Simulation summary

crystal  space group  case  functional  remark  result
Cs2Ac2ZrSe6  C2/m  Mg-on-Ac substitution (Mg_Ac)  r²SCAN+rVV10 with HSE06 band edges  -  transition level above valence band (+3/+1) 0.30 eV; transition level below conduction band (+3/+1) 2.38 eV; transition level above valence band (0/-1) 1.06 eV; transition level below conduction band (0/-1) 1.62 eV
m-ZrO2  -  vacancy-F pair (v_Zr–F_O)  DFT-HSE06  the host may rearrange around F_O–v_Zr(0); F_O–v_Zr can rearrange into a lower defect  net spin moment (charge 0) 1 μB
ordered Sn0.75Ge0.25O2  Immm  native Sn interstitial (Sn_i)  DFT-HSE06  further charges may be stable  transition level above valence band (+4/+2) 1.82 eV; transition level below conduction band (+4/+2) 1.08 eV; transition level above valence band (+2/+1) 2.81 eV; transition level below conduction band (+2/+1) 0.08 eV; transition level above valence band (+1/0) 2.87 eV; transition level below conduction band (+1/0) 0.02 eV
CsCdP3O9  Pnma  interstitial Cs, in the growth that favours it most  r²SCAN with HSE06 band edges  further charges may be stable  formation energy with Fermi level in mid gap 0.47 eV